Computed values

Compound; Theory; Remark; r(Pt–P) for the bond formed in the first product [Å]; Pt-P Mayer BO (bond formed, product 1); First product's Hirshfeld charge on platinum [e]
PtF₆ + PH₃ → Pt(PH₂)F₅ + HF (gas-phase protonolysis); ωB97X-D3(BJ); "a species has a lower, rearranged form; a species is a high-lying triplet, not what would really form"; 2.29; 0.82; 0.81